DFT results

[hybrid DFT (HSE06)] PbHgP2Se6 (P-1): calculated smallest direct gap = 2.25 eV
[hybrid DFT (HSE06)] Ca5Tl4Cs6Cl20 (Imm2, #44): calculated smallest direct gap = 4.23 eV
[hybrid DFT (HSE06)] BiSm3O7 (Amm2, #38) (remark: 4f levels left out): calculated smallest direct gap = 3.09 eV
[hybrid DFT (HSE06)] CuZnGeSi2As5 (P1): calculated smallest direct gap = 1.17 eV, decomposition energy ΔE_d (compound minus competing phases) = 10 meV/atom
[r2SCAN+U] NiLi2O3 (C2/m, #12): calculated smallest direct gap = 1.93 eV
[hybrid DFT (HSE06)] LuLaCs2S4 (P-3m1, #164): calculated smallest direct gap = 3.49 eV
[hybrid DFT (HSE06)] TiCa2Si3O10 (P-1, #2): calculated smallest direct gap = 4.77 eV
[hybrid DFT (HSE06)] NdTaO4 (neodymium orthotantalate) (C2/c, #15) (remark: 4f levels left out): calculated smallest direct gap = 5.87 eV